When the reaction F* + MoO2Cl2 → MoO2FCl2* (bound by one of its O in the place of that F) on F-terminated TiN(111) (a full F monolayer on the sites of the next N layer) (0.93 nm² cell, gas at 10 Pa) is calculated with transition-state theory on rev-vdW-DF2//r2SCAN+rVV10 (remark: this method missed its lab check on sticking probabilities; a higher saddle may lie on the way; includes a rearrangement of the surface; the saddle may be that of another motion), the Arrhenius activation energy referenced to the adsorbed state at 250 °C is 0.02 eV, the common logarithm of the forward reaction rate coefficient (per second, from the adsorbed state) at 250 °C is 12.8 and the log10 of the one-way (forward) rate per site in s⁻¹ at 250 °C, with no reverse reaction is -0.9.
We ran transition-state theory on optB88-vdW//r2SCAN+rVV10 on the reaction Hf(OtBu)4 → C16H35HfO4* + H* (by C-H scission; Hf(OtBu)4 = tetrakis(tert-butoxo)hafnium) at a full inhibitor layer of butanethiol (bound by BuSH → C4H9S* + ½ H2; 6.1 per nm²), less one molecule per cell, on bare W(110) (1.48 nm² cell, gas at 10 Pa) (remark: not checked against measurements; the reference layer relaxed to a lower form; with estimated vibrations) and found that its Arrhenius activation energy referenced to the adsorbed state at 250 °C is 2.78 eV, its common logarithm of the forward reaction rate coefficient (per second, from the adsorbed state) at 250 °C is -17.1, its base-10 logarithm of the reverse rate coefficient in s⁻¹ at 250 °C is 6.0 and its log10 of the reaction probability at 250 °C is -26.1.
We ran transition-state theory on ωB97M-V//r2SCAN+rVV10 on H2 adsorbed on amorphous Al2O3 with 7.2 OH per nm², carrying the product of O-H* + Mo(PhEt)2 → O-Mo(PhEt)(PhEt·H)* (2.22 nm² cell) (remark: not checked against measurements; one patch of a glass that a learned potential made; the slab has a lower form) and found that its log10 k_des (k_des in s⁻¹) for desorption of the intact molecule at 150 °C is 12.7, its log10 k_des (k_des in s⁻¹) for desorption of the intact molecule at 250 °C is 12.6, its log10 k_des (k_des in s⁻¹) for desorption of the intact molecule at 350 °C is 12.6 and its log10 k_des (k_des in s⁻¹) for desorption of the intact molecule at 450 °C is 12.5.
When the reaction Hf(MeCp)2Me2 → Hf(MeCp)Me2* + MeCp* (Hf(MeCp)2Me2 = dimethylbis(methylcyclopentadienyl)hafnium) at a full inhibitor layer of butanethiol (bound by BuSH → C4H9S* + ½ H2; 5.7 per nm²), less one molecule per cell, on bare Ru(0001) (1.57 nm² cell, gas at 10 Pa) is calculated with transition-state theory on rev-vdW-DF2//r2SCAN+rVV10 (remark: not checked against measurements; from a constrained structure, not a true saddle; with estimated vibrations), the common logarithm of the forward reaction rate coefficient (per second, from the adsorbed state) at 250 °C is -42.0.
When (tert-butylimido)tris(dimethylamido)tantalum adsorbed on a full inhibitor layer of (dimethylamino)trimethylsilane (bound by SiMe3(NMe2) → SiC5H14N* + ½ H2; 2.0 per nm²), less one molecule per cell, on bare Mo(110) surface (1.54 nm² cell) is calculated with transition-state theory on optB88-vdW//r2SCAN+rVV10 (remark: not checked against measurements; with estimated vibrations), the Arrhenius E_des for intact molecular desorption at 250 °C is 2.56 eV, the log10 k_des (k_des in s⁻¹) for desorption of the intact molecule at 150 °C is -7.3, the log10 k_des (k_des in s⁻¹) for desorption of the intact molecule at 250 °C is -1.4 and the log10 k_des (k_des in s⁻¹) for desorption of the intact molecule at 350 °C is 2.5.
When the reaction MoH(C5H5)2* + H2 → MoH2(C5H5)2* + H* (with that H on an atom that held the fragment, and then MoC10H12 leaves to the gas) on amorphous SiO2 (4.1 OH per nm²) after chemisorption of molybdenocene dihydride (MoCp2H2) as O-MoH(C5H5)2* at O-H* sites with release of H2 (1.45 nm² cell, gas at 10 Pa) is calculated with transition-state theory on r2SCAN+rVV10 (remark: not checked against measurements; one patch of a glass that a learned potential made; the precursor's own reaction is doubtful; the slab has a lower form), the Arrhenius-form activation energy for release of the gaseous product from the surface at 250 °C is 1.09 eV, the log10 of the pre-exponential factor for product desorption in s⁻¹ at 250 °C is 18.6 and the base-10 logarithm of the product desorption rate constant in s⁻¹ at 250 °C is 8.1.
When tricarbonyl(trimethylenemethane)ruthenium adsorbed on a full inhibitor layer of aniline (bound by aniline → aniline*; 3.3 per nm²), less one molecule per cell, on amorphous HfO2 bearing 6.7 fluorine atoms per square nanometer (1.19 nm² cell) is calculated with transition-state theory on optB88-vdW//r2SCAN+rVV10 (remark: not checked against measurements; one patch of a glass that a learned potential made; the slab has a lower form; with estimated vibrations), the Arrhenius E_des for intact molecular desorption at 250 °C is 0.84 eV, the log10 k_des (k_des in s⁻¹) for desorption of the intact molecule at 150 °C is 7.5, the log10 k_des (k_des in s⁻¹) for desorption of the intact molecule at 250 °C is 9.4 and the log10 k_des (k_des in s⁻¹) for desorption of the intact molecule at 350 °C is 10.7.
When the reaction Ru(EtCp)2 → C14H17Ru* + H* (by C-H scission, with the H going to the surface's N; Ru(EtCp)2 = bis(ethylcyclopentadienyl)ruthenium) on bare tetragonal W2N(001), of the β-Mo2N type (1.46 nm² cell) is calculated with r2SCAN+rVV10 (remark: this method missed its lab check on barriers; crowded by its periodic images; the adsorbed molecule has a nearly broken bond; the slab has a lower form), the Ea from the adsorbed state is 1.82 eV.
When the reaction C4H12NOSi* + H2O → C4H13NOSi + OH* at a full inhibitor layer of bis(dimethylamino)dimethylsilane (bound by SiMe2(NMe2)2 + H* → SiC4H12N* + C2H7N; 2.0 per nm²) on amorphous MoO3 with 4.1 OH/nm² (model of the native oxide on Mo) (1.46 nm² cell, gas at 10 Pa) is calculated with transition-state theory on rev-vdW-DF2//r2SCAN+rVV10 (remark: r2SCAN+rVV10 missed its lab check on layers' densities and losses; from a constrained structure, not a true saddle; one patch of a glass that a learned potential made; with estimated vibrations), the common logarithm of the forward reaction rate coefficient (per second, from the adsorbed state) at 250 °C is 2.3.
When HfCl4 adsorbed on a full inhibitor layer of diethyl disulfide (bound by Et2S2 → 2 C2H5S*; 2.7 per nm²), less one molecule per cell, on bare Cu(111) surface (1.48 nm² cell) is calculated with transition-state theory on r2SCAN+rVV10 (remark: not checked against measurements; the inhibitors move aside, over an unknown barrier; the reference layer relaxed to a lower form; with estimated vibrations), the Arrhenius E_des for intact molecular desorption at 250 °C is 1.72 eV, the log10 of the pre-exponential for desorption of the adsorbed molecule without reaction, in s⁻¹, at 250 °C is 16.8, the log10 k_des (k_des in s⁻¹) for desorption of the intact molecule at 150 °C is -3.7, the log10 k_des (k_des in s⁻¹) for desorption of the intact molecule at 250 °C is 0.2 and the log10 k_des (k_des in s⁻¹) for desorption of the intact molecule at 350 °C is 2.9.
When the reaction Si-H* + Hf(NEtMe)4 → Si-NEtMe* + HfH(NEtMe)3 (Hf(NEtMe)4 = tetrakis(ethylmethylamido)hafnium) on Si0.5Ge0.5(100)-(2×1):H (1 H per dimer atom) (1.22 nm² cell) is calculated with ωB97M-V//r2SCAN+rVV10 (remark: not checked against measurements; one random arrangement of the alloy), the reaction energy with the products still adsorbed, referenced to the separated reactants is -0.77 eV, the overall energy change of reaction from isolated reactants to isolated products is 0.23 eV and the product desorption energy is 1.00 eV.
When MoCl5 adsorbed on a full inhibitor layer of aniline (bound by aniline + OH* → C6H6N* + H2O; 3.3 per nm²), less one molecule per cell, on (0001) facet of hexagonal La2O3 bearing 10.0 hydroxyl (OH) groups per square nanometer (1.20 nm² cell) is calculated with r2SCAN+rVV10 (remark: not checked against measurements; the adsorbed precursor is ionized, so this holds only at about one per cell; the slab has a lower form; the surface has many forms, and lower ones may exist), the adsorption energy for molecular (undissociated) adsorption, negative if favorable is -1.53 eV.